Calculated properties

Cr2WV [Fm-3m] | r²SCAN | elastic constant (C44): 63.2 GPa
KMo3S3 [P63/m] | r²SCAN | field gradient's asymmetry (S): 0.09
Ir2RhFe [Pmm2] | r²SCAN | field gradient's asymmetry (Fe): 0.17 | field gradient's asymmetry (Rh): 0.52
rhombohedral B(10-11) covered by trigonal SrMg2Bi2(10-11) | r2SCAN+rVV10 with HSE06 band edges (remark: this method missed its lab check) | valence offset (film less substrate): 0.10 eV
Ni15Cr2Y2 [R-3m] | r²SCAN | volume: 12.5 Å³/atom
AlInCu2Se3S [P1] | r²SCAN | rms displacement along one axis at 0 K (Cu): 0.055 Å | rms displacement along one axis at 0 K (In): 0.041 Å | rms displacement along one axis at 0 K (Al): 0.052 Å | rms displacement along one axis at 0 K (Se): 0.042 Å | rms displacement along one axis at 0 K (S): 0.051 Å
SnCuBaP [P4/nmm] | r2SCAN+rVV10 | daylight through a 10 nm film: 49 %
AgPtSr4 [P4/mmm] | r²SCAN | field gradient Vzz (Pt): 0.29 ×10²¹ V/m² | field gradient's asymmetry (Pt): 0.00
Ag2Ba6O [Pc] | r²SCAN | volume: 40.4 Å³/atom
AgYO2 [P63/mmc], electron transport | r2SCAN + spin-orbit coupling | Seebeck coefficient at 900 K (doping 1e+21 per cm³): -78 μV/K
Mn2Sc [Cmcm] | r2SCAN + spin-orbit coupling | magnetic anisotropy constant: 0.27 MJ/m³ | magnetic anisotropy energy: 0.042 meV per magnetic atom
Fe5Si [C2/m] | r2SCAN + spin-orbit coupling | orbital moments (spins along b, Si): -0.003 μB | orbital moments (spins along [2 0 −3], Si): -0.002 μB
PtVTi2 [P4/mmm] | r2SCAN + spin-orbit coupling | magnetic anisotropy constant: 0.012 MJ/m³ | magnetic anisotropy energy: 0.0045 meV per magnetic atom
SnAs3Te6 [P21/m] | r2SCAN+rVV10 | elastic constant (C15): -0.5 GPa | elastic constant (C25): 0.0 GPa
Re2BiO6 [C2/c], hole-type charge carriers | HSE06 + spin-orbit coupling | Seebeck coefficient at 900 K (doping 1e+21 per cm³): -9 μV/K
CoNi2Pt [I-4m2] | r2SCAN + spin-orbit coupling | orbital moments (spins along c, Pt): 0.112 μB
WO3 [P21/c], Cl on O's site, site 4e at 0.25 0.18 0.49, in the growth that favours it most | r2SCAN with HSE06 band edges (remark: further charges may be stable) | formation energy with Fermi level in mid gap: -0.09 eV
WMg3O6 [R-3], vacancy on the W sublattice, 3b lattice site, (x, y, z) = (0, 0, 0.5), growth limit where this defect forms most easily | r2SCAN with HSE06 band edges | formation energy with Fermi level at valence band top (charge -4): 19.55 eV | formation energy with Fermi level at valence band top (charge -5): 22.93 eV
Bi3AuBa2 [Pmm2] | r2SCAN+rVV10 | field gradient Vzz (Au): 25.3 ×10²¹ V/m² | field gradient's asymmetry (Au): 0.70 | quadrupole coupling size (Au): 335 MHz | highest NQR line (Au): 181 MHz
IrNi2Ti [P4/mmm] | r2SCAN + spin-orbit coupling | magnetic anisotropy constant: -1.07 MJ/m³ | magnetic anisotropy energy: -0.17 meV per magnetic atom
ordered Mg0.5Cd0.5O [Cm], Cd-site Pr, lattice site 2a (0.51 0 0.51), growth environment most favourable for its incorporation | r2SCAN with HSE06 band edges (remark: further charges may be stable) | formation energy with Fermi level at valence band top (charge 0): 0.72 eV
Rh2Ni6V [C2/m] | r2SCAN + spin-orbit coupling | magnetic anisotropy constant: 0.38 MJ/m³ | magnetic anisotropy energy: 0.027 meV per magnetic atom | magnetic anisotropy field: 2.2 T | magnetic hardness parameter: 1.61 | bound on the energy product: 37 kJ/m³
C2/m Ni3Sn4(100) on Pbcm TlF(100) | r2SCAN+rVV10 (remark: this method failed a lab check: work of separation) | work of separation: 0.32 J/m²
GdxY1−xVO4 (x = 0.375) [I41/amd], randomly substituted solid solution | r²SCAN | mixing energy: 0.6 meV/atom | interaction parameter: 0.015 eV per shared site | net spin moment: 0.00 μB/atom